r²SCAN gives MgCdZn4Te6 (magnesium cadmium zinc telluride) (space group #156) a c33 of 91.67 GPa, a c44 of 15.94 GPa, a Poisson's ratio (Hill) of 0.308, a polycrystalline longitudinal elastic wave velocity v_l of 3.667 km/s, a polycrystalline shear wave velocity of 1.933 km/s and a Debye temperature from elastic wave velocities of 206.4 K.
r²SCAN predicts that Ru2VO6 (ruthenium vanadium oxide) (space group #136) has a c33 of 337.1 GPa, a c44 of 129.7 GPa, a Poisson's ratio (Hill) of 0.335, a polycrystalline longitudinal elastic wave velocity v_l of 8.091 km/s, a polycrystalline shear wave velocity of 4.029 km/s and a Debye temperature from elastic wave velocities of 621.8 K.
GGA-PBEsol gives CsBiSe2 (cesium bismuth selenide) (space group #160) a c33 of 64.39 GPa, a c44 of 19.69 GPa, a Poisson's ratio (Hill) of 0.280, a polycrystalline longitudinal elastic wave velocity v_l of 3.037 km/s, a polycrystalline shear wave velocity of 1.680 km/s and a Debye temperature from elastic wave velocities of 173.7 K.
BLYP+D3 predicts that GeGaBiSe (space group #156) (remark: doubtful: it relaxed to a cell whose proportions differ from the given one's by over 8%) has a c33 of 36.48 GPa, a c44 of 14.02 GPa and a Poisson's ratio (Hill) of 0.280.
GGA-PBEsol gives IrCo3Al4 (space group P4/mmm) a c33 of 347.6 GPa, a c44 of 144.3 GPa, a Poisson's ratio (Hill) of 0.259, a polycrystalline longitudinal elastic wave velocity v_l of 6.607 km/s, a polycrystalline shear wave velocity of 3.771 km/s and a Debye temperature from elastic wave velocities of 547.5 K.
HSE gives LaCoAs (lanthanum cobalt arsenide) (space group #109) a c33 of 194.3 GPa, a c44 of 47.56 GPa, a Poisson's ratio (Hill) of 0.299, a polycrystalline longitudinal elastic wave velocity v_l of 4.766 km/s, a polycrystalline shear wave velocity of 2.553 km/s and a Debye temperature from elastic wave velocities of 312.3 K.
r²SCAN gives SnGeO4 (space group #82) a c33 of 28.87 GPa, a c44 of 11.18 GPa, a polycrystalline longitudinal elastic wave velocity v_l of 3.083 km/s, a polycrystalline shear wave velocity of 1.729 km/s and a Debye temperature from elastic wave velocities of 215.2 K.
r²SCAN gives ScZr4TiGe4 (scandium zirconium titanium germanide) (space group #83) (on the lattice of ScZr4TiSi4) a c33 of 235.3 GPa, a c44 of 119.6 GPa, a Poisson's ratio (Hill) of 0.246, a polycrystalline longitudinal elastic wave velocity v_l of 6.304 km/s, a polycrystalline shear wave velocity of 3.661 km/s and a Debye temperature from elastic wave velocities of 459.4 K.
GGA-PBEsol gives intermetallic Ru2RhAl4 (space group #166) a c33 of 289.0 GPa, a c44 of 46.59 GPa, a Poisson's ratio (Hill) of 0.328, a polycrystalline longitudinal elastic wave velocity v_l of 6.234 km/s, a polycrystalline shear wave velocity of 3.157 km/s and a Debye temperature from elastic wave velocities of 431.4 K.
r²SCAN predicts that intermetallic Mg2Nb2Sc (space group #139) (on the lattice of Mg2Hf2Sc) has a c33 of 55.19 GPa, a c44 of 62.44 GPa, a Poisson's ratio (Hill) of 0.254, a polycrystalline longitudinal elastic wave velocity v_l of 4.707 km/s, a polycrystalline shear wave velocity of 2.704 km/s and a Debye temperature from elastic wave velocities of 318.2 K.
r²SCAN gives intermetallic NiAg7 (space group #139) a c33 of 136.2 GPa, a c44 of 50.13 GPa, a Poisson's ratio (Hill) of 0.366, a polycrystalline longitudinal elastic wave velocity v_l of 3.904 km/s, a polycrystalline shear wave velocity of 1.796 km/s and a Debye temperature from elastic wave velocities of 237.2 K.
vdW-DF-C09 predicts that Sr2CdO3 (strontium cadmium oxide) (space group #139) has a c33 of 221.2 GPa, a c44 of 52.63 GPa, a Poisson's ratio (Hill) of 0.261, a polycrystalline longitudinal elastic wave velocity v_l of 5.630 km/s, a polycrystalline shear wave velocity of 3.203 km/s and a Debye temperature from elastic wave velocities of 425.1 K.
HISS gives MgTiCl6 (magnesium titanium chloride) (space group #148) a c33 of 68.02 GPa, a c44 of 26.06 GPa, a Poisson's ratio (Hill) of 0.164, a polycrystalline longitudinal elastic wave velocity v_l of 4.529 km/s, a polycrystalline shear wave velocity of 2.873 km/s and a Debye temperature from elastic wave velocities of 332.2 K.
GGA-PBEsol predicts that intermetallic TaNbW2Co8 (space group #156) has a c33 of 510.2 GPa, a c44 of 99.01 GPa, a Poisson's ratio (Hill) of 0.305, a polycrystalline longitudinal elastic wave velocity v_l of 6.021 km/s, a polycrystalline shear wave velocity of 3.190 km/s and a Debye temperature from elastic wave velocities of 464.8 K.
r²SCAN gives Ag3TlGa2S6 (silver thallium gallium sulfide) (space group #82) (on the lattice of Ag3TlGa2Se6) a c33 of 46.01 GPa, a c44 of 26.26 GPa, a Poisson's ratio (Hill) of 0.230, a polycrystalline longitudinal elastic wave velocity v_l of 3.445 km/s, a polycrystalline shear wave velocity of 2.039 km/s and a Debye temperature from elastic wave velocities of 226.1 K.
r²SCAN predicts that Ba2HfO4 (barium hafnium oxide) (space group #139) has a c33 of 200.5 GPa, a c44 of 45.84 GPa, a Poisson's ratio (Hill) of 0.279, a polycrystalline longitudinal elastic wave velocity v_l of 5.255 km/s, a polycrystalline shear wave velocity of 2.911 km/s and a Debye temperature from elastic wave velocities of 377.6 K.
r²SCAN predicts that BaCaTe2 (barium calcium telluride) (space group #123) (on the lattice of BaSrTe2) has a c33 of 60.88 GPa, a c44 of 14.64 GPa, a Poisson's ratio (Hill) of 0.214, a polycrystalline longitudinal elastic wave velocity v_l of 3.400 km/s, a polycrystalline shear wave velocity of 2.050 km/s and a Debye temperature from elastic wave velocities of 195.6 K.
GGA-PBEsol predicts that V5C4N (space group R-3m) has a c33 of 580.7 GPa, a c44 of 239.8 GPa, a Poisson's ratio (Hill) of 0.229, a polycrystalline longitudinal elastic wave velocity v_l of 10.13 km/s, a polycrystalline shear wave velocity of 6.005 km/s and a Debye temperature from elastic wave velocities of 963.7 K.
GGA-PBEsol gives intermetallic W4Cr9 (space group #166) a c33 of 474.5 GPa, a c44 of 95.81 GPa, a Poisson's ratio (Hill) of 0.350, a polycrystalline longitudinal elastic wave velocity v_l of 5.923 km/s, a polycrystalline shear wave velocity of 2.847 km/s and a Debye temperature from elastic wave velocities of 408.6 K.
r²SCAN gives Zr5Ga2C3 (zirconium gallium carbide) (space group #166) a c33 of 248.8 GPa, a c44 of 98.62 GPa, a Poisson's ratio (Hill) of 0.209, a polycrystalline longitudinal elastic wave velocity v_l of 6.660 km/s, a polycrystalline shear wave velocity of 4.040 km/s and a Debye temperature from elastic wave velocities of 524.7 K.
GGA-PBEsol gives Pt6HfGe4 (platinum hafnium germanide) (space group #187) a c33 of 226.6 GPa, a c44 of 51.09 GPa, a Poisson's ratio (Hill) of 0.407, a polycrystalline longitudinal elastic wave velocity v_l of 3.820 km/s, a polycrystalline shear wave velocity of 1.513 km/s and a Debye temperature from elastic wave velocities of 202.0 K.
GGA-PBEsol gives La2Ni2SnSiC2 (space group #99) a c33 of 192.9 GPa, a c44 of 44.94 GPa, a Poisson's ratio (Hill) of 0.317, a polycrystalline longitudinal elastic wave velocity v_l of 5.155 km/s, a polycrystalline shear wave velocity of 2.668 km/s and a Debye temperature from elastic wave velocities of 344.9 K.
r²SCAN gives RbNa2Li3P2 (rubidium sodium lithium phosphide) (space group #166) a c33 of 52.74 GPa, a c44 of 21.12 GPa, a Poisson's ratio (Hill) of 0.252, a polycrystalline longitudinal elastic wave velocity v_l of 4.617 km/s, a polycrystalline shear wave velocity of 2.659 km/s and a Debye temperature from elastic wave velocities of 307.6 K.
GGA-PBEsol predicts that Cu2AlInO4 (space group R-3m) (on the lattice of Cu2InGaO4) has a c33 of 393.6 GPa, a c44 of 29.17 GPa, a Poisson's ratio (Hill) of 0.337, a polycrystalline longitudinal elastic wave velocity v_l of 5.815 km/s, a polycrystalline shear wave velocity of 2.881 km/s and a Debye temperature from elastic wave velocities of 417.6 K.